Computed values

| crystal | case | theory | remark | partial charge of the reacting O atom at the transition state from Bader analysis [e] | partial charge of the reacting Si atom at the transition state from Bader analysis [e] | partial charge of the reacting Hf atom at the transition state from Bader analysis [e] | partial charge of the reacting Cl atom at the transition state from Bader analysis [e] |
|---|---|---|---|---|---|---|---|
| monoclinic HfO2(-111) hydroxylated to 2.3 OH/nm² at terminal sites and 2.3 OH/nm² at bridging sites | reaction O-[C3H9Si]* + HfCl4 → O-HfCl3* + [C3H9Si]Cl at a full inhibitor layer of (dimethylamino)trimethylsilane (bound by SiMe3(NMe2) + H* → SiC3H9* + C2H7N; 3.1 per nm²), less one molecule per cell,, 1.31 nm² cell | r²SCAN+rVV10 | the reference layer relaxed to a lower form | -1.35 | 2.90 | 2.53 | -0.72 |